DFT results

Calculations on bis(ethylbenzene)molybdenum adsorbed on bare amorphous HfO2 substrate (surface cell area 1.19 nm²) with transition-state theory on optB88-vdW//r²SCAN+rVV10 (remark: not checked against measurements; crowded by its periodic images; one patch of a glass that a learned potential made) yield an Arrhenius desorption activation energy of the intact molecule at 250 °C of 1.51 eV, a log10 k_des (k_des in s⁻¹) for desorption of the intact molecule at 150 °C of 0.8, a log10 k_des (k_des in s⁻¹) for desorption of the intact molecule at 250 °C of 4.3, a log10 k_des (k_des in s⁻¹) for desorption of the intact molecule at 350 °C of 6.6 and a log10 k_des (k_des in s⁻¹) for desorption of the intact molecule at 450 °C of 8.2. With rev-vdW-DF2//r²SCAN+rVV10, we obtain for the reaction C3H8ClSi* + H2O → SiMe3Cl + OH* at a full inhibitor layer of chlorotrimethylsilane (bound by SiMe3Cl → SiC3H8Cl* + ½ H2; 2.5 per nm²) on bare Ru(0001) slab (surface cell area 1.57 nm²) (remark: r2SCAN+rVV10 missed its lab check on layers' densities and losses; other bonds change too; some of the layer's molecules broke further as it was packed) a reaction energy from the separated reactants to the adsorbed products of -0.99 eV, a ΔE, separated reactants → separated products of -0.33 eV and a product desorption energy of 0.66 eV. With r²SCAN+rVV10, we obtain for the reaction C5H9O2* + H2 → tBuCOOH + H* at a full inhibitor layer of pivalic acid (bound by tBuCOOH → C5H9O2* + ½ H2; 3.9 per nm²) on clean (100)-oriented TiN surface (surface cell area 1.78 nm²) (remark: this method missed its lab check on layers' densities and losses; a higher saddle may lie on the way; the reference surface relaxed to a lower form) a ΔE‡ (from the adsorbed state) of 1.90 eV and a transition-state energy relative to the separated reactants of 1.68 eV. With transition-state theory on ωB97M-V//r²SCAN+rVV10, we obtain for the reaction Mo(CO)6 → Mo(CO)5* + CO on α-cristobalite SiO2(101) with 4.9 Si-H per nm² (1.63 nm² cell, gas at 10 Pa) (remark: r2SCAN+rVV10 missed its lab check on sticking probabilities; a lower path may exist; the saddle may be that of another motion) an Arrhenius parameter E_a for the rate constant from the adsorbed state at 250 °C of 1.42 eV, a log10 k_fwd (k_fwd in s⁻¹, adsorbed reactant) at 250 °C of -0.4, a log10 of the back-reaction rate constant in s⁻¹ at 250 °C of 8.0 and a decadic logarithm of the reaction probability per incident molecule at 250 °C of -13.6.